First-principles data

Co2NbSbS2 (space group Pmn21, No. 31), neutral vacant S site (next to 3 Co and 1 Nb), 24-atom cell, from the pure elements by PET-OMAD-S (machine-learned potential) => E_f 2.88 eV
GaAlNaKTe4 (space group I222, No. 23) by PET-OMAD-S+D3(BJ) (machine-learned potential) => G_Hill 17.72 GPa, VRH Young's modulus 43.95 GPa, max. Γ phonon freq. (computed cell) 314.3 1/cm, energy of mixing ΔE_mix (reference states: KNaAl2Te4 and KNaGa2Te4, both in space group I422) 0.896 meV/atom, ν (Hill average) 0.240, polycrystalline longitudinal elastic wave velocity vl 3.180 km/s
CuZrSiAs (space group P4/nmm, No. 129), (100) face, 3.6 Å film by DFT-PBEsol => electronic density of states near the Fermi level (within about 0.2 eV) 0.662 states/eV per atom
SnGe2 (space group P-3m1, No. 164), (10-11) face, 10.5 Å film, hydrogen-capped by DFT-PBE => nucleus-to-nucleus film thickness excluding hydrogen atoms 8.285 Å, d_min (non-H atoms only) 2.496 Å
Al10Sb5PAs4 (space group P1) by PET-MAD-S 1.6 (machine-learned potential) => G_Hill 33.81 GPa, VRH Young's modulus 85.13 GPa, max. Γ phonon freq. (computed cell) 384.1 1/cm, energy of mixing ΔE_mix (reference states: Al5P3As2 and Al5Sb3As2, both in space group Imm2) 14.18 meV/atom
BAl2N3 (space group Cm, No. 8) by DFT-PBE => avg. distance from B to its 4 NNs 1.661 Å
AgCaP (space group P-62m, No. 189), neutral Ca interstitial, 27-atom cell, from the pure elements by DFT-PBEsol (remark: doubtful: it includes the strain energy of another functional's geometry) => E_f 3.90 eV
CdPb2S2Se (space group P3m1, No. 156), Bi substituting for Cd, 1 in 4 by DFT-PBE (remark: doubtful) => substitution energy E_sub 0.80 eV
alpha-titanium, (0001) face, 9.2 Å film by DFT-PBE => electronic density of states near the Fermi level (within about 0.2 eV) 1.695 states/eV per atom
Pt3TaS8, ultrathin sheet by DFT-PBEsol => work function φ 5.15 eV
ZrHfN2 (space group Pmmn, No. 59), (100) face, 7.9 Å film by DFT-PBE => work function φ 3.73 eV
TiWCr2C2 (space group P4mm), (110) surface, 6.4 Å film by DFT-PBEsol (remark: doubtful) => γ_surf 2.29 J/m²
NiV2O6 (space group C2/m) by DFT (LDA) (remark: doubtful) => orientationally averaged effective hole mass (harmonic average) 3.242 m_e
NaLiNb2O6 (space group R3), neutral Li interstitial, 40-atom cell, from the pure elements by DFT-PBEsol => E_f -0.77 eV
AlScCTe (space group R3m, No. 160), (11-20) face, 7.6 Å film by DFT-PBEsol => ionization potential (IP) 4.19 eV
SnPbCl4 (space group Pmn21, No. 31) by PET-OMat-S (machine-learned potential) => volume 28.8 Å³ per atom